- amorphous InGaZnO4 of low density (5.24 g/cm³), O atom (neighbours Ga at 1.88 Å (which has 4 O), Ga at 1.92 Å (5 O), In at 2.11 Å (4 O); 3.41 Å from the defect) at an O vacancy (charge 0; the missing O was bonded to 2 In and 2 Zn; nearest metals In at 1.8 Å, In at 2.2 Å, Zn at 2.5 Å and Zn at 2.6 Å): r²SCAN ΔSCF (remark: not checked against measurements; a learned potential made the glass) O 1s core-level binding energy shift relative to the O average in the defect-free film -0.16 eV